low-density a-InGaZnO4 (ρ = 5.24 g/cm³), Ga atom (bonded to 4 O; 3.41 Å from the defect) at interstitial H (charge +1; as a hydroxyl; nearest metals Ga at 2.4 Å, Zn at 2.5 Å, Ga at 2.7 Å, Ga at 3.4 Å and Zn at 3.5 Å) | r2SCAN (remark: not checked against measurements; a learned potential made the glass; without the cell's charged background, about 0.2 eV higher per unit of positive charge; with the core hole its sign may differ) | initial-state Ga 1s binding-energy shift (relative to its element's mean in the defect-free film) 0.19 eV | initial-state Ga 1s binding-energy shift (relative to the same atom without the defect) 0.20 eV
Al2O3 (R-3c), corundum-type structure, in tension along [10-11], other stresses relaxed | RPBE | true tensile stress (at 1% tensile strain) 3.41 GPa | true tensile stress (at 2.5% tensile strain) 8.10 GPa | true tensile stress (at 5% tensile strain) 14.7 GPa | true tensile stress (at 7.5% tensile strain) 19.6 GPa | true tensile stress (at 10% tensile strain) 22.8 GPa | true tensile stress (at 12.5% tensile strain) 23.9 GPa
glassy Ga2O3, Ga atom (bonded to 5 O; 3.81 Å from the defect) at interstitial H (charge +1; as a hydroxyl; nearest metals Ga at 2.5 Å, Ga at 2.6 Å, Ga at 2.9 Å, Ga at 3.0 Å and Ga at 3.3 Å) | r2SCAN (remark: such values missed their lab check; a learned potential made the glass) | quadrupole coupling C_Q of ⁷¹Ga 15.7 MHz | field-gradient asymmetry η 0.62
Hf substituting for one Ru atom at a depth of 4.6 Å in Ru(10-10) | rev-vdW-DF2 (remark: this method missed its lab check on pure metals) | substitution energy (Hf taken from solid Hf, Ru returned to solid Ru) -0.72 eV
Mg in place of Al at the 180° domain wall on (10-10) in wurtzite AlN, the zigzag inversion boundary IDB*, at +2% biaxial strain across the polar axis, charge -1, one defect per 93 Å² of wall | r2SCAN+rVV10 | shortest bond of Mg (at its best place at the wall) 2.02 Å | Bader charge of Mg (at its best place at the wall) 1.70 e | shortest bond of Mg (in its preferred domain) 2.04 Å | Bader charge of Mg (in its preferred domain) 1.70 e
non-crystalline In-Zn oxide of metal composition In:Zn = 1:3, O atom (of those within 4 Å) whose 1s level changes most at an O vacancy holding two H (charge 0) | HSE06 ΔSCF on r2SCAN geometries (remark: not checked against measurements; a learned potential made the glass; some sites include a lasting rearrangement of the glass) | core-level O 1s binding-energy shift (relative to its element's mean in the defect-free film, mean over 4 sites) -0.17 eV | core-level O 1s binding-energy shift (relative to its element's mean in the defect-free film, lowest of 4 sites) -0.42 eV | core-level O 1s binding-energy shift (relative to its element's mean in the defect-free film, highest of 4 sites) 0.07 eV | scatter (1σ) of the core-level O 1s binding-energy shift (over 4 sites) 0.26 eV
alpha-quartz SiO2 (P3221, trigonal), Fe_Si, charge 0, spin 2, about C2 symmetry, nucleus: O with 2 Si at 1.61 Å, 3.97 Å from the atom with the most spin, mean of 2 alike | PBEsol on HSE06 geometries | isotropic ¹⁷O hyperfine coupling a -0.77 MHz | axial ¹⁷O hyperfine coupling b (A∥ = a + 2b) -0.31 MHz | quadrupole coupling eQVzz/h of ¹⁷O -5.07 MHz | net spin on the atom (in its Voronoi cell) 0.004 electrons
CH3C(C)(CH3)NH2 adsorbed on the Co(0001) surface | RPBE//rev-vdW-DF2 (remark: the same calculation in rev-vdW-DF2 missed its lab check) | formation energy (against CH4(g), NH3(g) and H2(g)) 4.62 eV
monoclinic HfO2 (P21/c, monoclinic), Si_Hf-v_Hf associate, charge -4, C1 symmetry, local vibrational mode: the 2nd highest of 3, mainly a stretch of O-Si | PBEsol at r2SCAN's lattice (remark: its lab check passed, but had no case like this) | harmonic wavenumber 1011 cm-1
amorphous carbon-doped silicon oxide (SiCOH) with a methyl/Si molar ratio of one third (represented by Si30C10O55H30), reaction Si-CH3 + HF → Si-F + CH4 of one molecule with one Si-CH3 bond, attack on Si bonded to 3 O and 1 C, cleaving one typical 1.83 Å bond to C that carries 3 H and 1 Si, at 110°, 110° and 112° to that bond | rev-vdW-DF2 on r2SCAN+rVV10 geometries (remark: barely checked against measurements; the glass is a bond-switching model; probably about 0.2 eV too low, to judge by coupled cluster on molecules) | transition-state energy (relative to the free gas and the empty glass) 1.41 eV | activation barrier (from the molecule's lowest state beside the bond) 1.82 eV
Br–Ir pair (neutral atoms, isolated), lowest state found, head-on (180° c.m. scattering), c.m. energies | scalar-relativistic CCSD(T) (remark: not checked against measurements; lacks spin-orbit coupling, which matters here) | distance of closest approach (at 1 eV) 1.813 Å | distance of closest approach (at 3 eV) 1.741 Å | distance of closest approach (at 10 eV) 1.599 Å | distance of closest approach (at 30 eV) 1.408 Å | distance of closest approach (at 100 eV) 1.163 Å
rutile TiO2 with 1 Ti replaced by Mg and 1 oxygen vacancy in a supercell of 8 formula units, (110) film strained to lattice-match RuO2, minimum-energy configuration among those sampled, P1 space group | HSE06 on r2SCAN+rVV10 geometries (remark: not checked against measurements; for one orientation of the dopants) | calculated band gap 3.7 eV
amorphous multicomponent oxide with In, Ga and Zn cations in a mole ratio of 2:1:1, 11 non-hydroxyl O atoms (those within 4 Å of the defect) at interstitial H (charge -1; as a hydroxyl; nearest metals In at 2.6 Å, In at 2.7 Å, Zn at 2.8 Å, Ga at 2.8 Å and Zn at 3.2 Å) | r2SCAN (remark: not checked against measurements; a learned potential made the glass; it may ionize in a larger cell; metals trap two of the electrons, and in HSE06 such forms are almost never as stable as charge +1; without the cell's charged background, about 0.2 eV higher per unit of positive charge) | mean initial-state O 1s binding-energy shift (relative to the same atoms without the defect) -0.06 eV
monoclinic HfO2(010) between Pt(111) electrodes, Hf atom (bonded to 6 O at 1.99 to 2.28 Å; 3.2 Å into the monoclinic HfO2(010) from the electrode's outer plane) in a stack | PBEsol ΔSCF on r2SCAN geometries (remark: atoms' shifts narrowly missed their lab check; one small model of the interface; the shift's zero is unsure by a few tenths of an eV; the frozen core made Hf's shifts 21% too large in test molecules) | core-level Hf 4f binding-energy shift (relative to the mean line 3 to 5.5 Å from the metal in the monoclinic HfO2(010)) -0.75 eV | initial-state part of the Hf 4f shift (relative to the mean line 3 to 5.5 Å from the metal in the monoclinic HfO2(010)) -0.65 eV | final-state (screening) part of the Hf 4f shift (relative to the mean line 3 to 5.5 Å from the metal in the monoclinic HfO2(010)) -0.10 eV
clean Cu(111), O atom (bonded to H and C) of intact adsorbed HCOOH, surface coverage 1.14 nm⁻² | RPBE ΔSCF on r2SCAN+rVV10 geometries (remark: not checked against measurements) | core-level O 1s binding-energy shift (relative to O bonded to H and C in gaseous HCOOH, after adding the adsorbate-free surface's work function) -2.51 eV
cobalt silicide (CoSi2) (Fm-3m, cubic), freestanding 0.75 nm (110) film, slab of 4 atomic layers, ordered Cl adlayer (5 atoms/nm²) on the top surface, 300 K, transport along [1-10] | RPBE on rescaled r2SCAN geometries (remark: not checked against measurements) | ballistic conductance per width (Fermi level shifted by -0.2 eV) 4.82 G₀/nm | ballistic conductance per width (Fermi level shifted by -0.1 eV) 5.16 G₀/nm | ballistic conductance per width (Fermi level shifted by +0.1 eV) 4.83 G₀/nm | ballistic conductance per width (Fermi level shifted by +0.2 eV) 4.76 G₀/nm